DFT results

Sc2NbO5 (space group Cmc21); PBE; mean density of states in a window of roughly ±0.4 eV centred on EF: 0.436 states/eV per atom
ReSb4 (space group #2), +0.5% (100) biaxial strain; PET-OMat-S (machine-learned potential); strain energy per atom: 0.559 meV atom⁻¹; average in-plane stress (σxx + σyy)/2 (tensile > 0): 0.682 GPa
Zn2MgO3 (space group #156); PBEsol+D3 (remark: doubtful); directional harmonic mean hole mass ⟨1/mh*⟩⁻¹: 0.615 m_e
ordered Cd0.5Zn0.5O (space group #156), +1.5% (10-10) biaxial strain; revPBE+D3; volume per atom: 14.9 Å³ per atom
zinc-blende GaSb; PBE; Vickers hardness (empirical model): 4.276 GPa; polycrystalline longitudinal elastic wave velocity vl: 3.950 km/s; transverse wave speed cT in a polycrystalline solid: 2.313 km/s; θD from the mean sound velocity: 245.6 K; vs observed: microindentation hardness 469 kgf/mm² (zinc blende, 20 g load, PMT-3 microhardness tester), longitudinal speed of sound 4.26 km/s (298 K), transverse speed of sound 2.52 km/s, Debye temperature 266 K (zincblende, 300 K)
Rb2MnTe2 (space group Ibam); r²SCAN; magnetization M: 1.00 μ_B/atom
BaB6 (space group #221), -2.4% (110) biaxial strain; PBE+D3(BJ) (remark: without LO-TO splitting); highest phonon wavenumber at q = 0 (without LO–TO splitting): 1187 cm-1
ordered Mo0.5W0.5Te2 (space group #187); TPSS (remark: doubtful: it includes the strain energy of another functional's geometry); formation energy per atom: -0.16 eV/atom